Calculated properties

DFT (PBE) gives the neutral zinc vacancy (V_Zn) (next to 3 S and 1 Se) in ordered ZnS₀.₅Se₀.₅ (#160) (28-atom supercell, referenced to the pure elements) a formation energy E_f of 3.6 eV.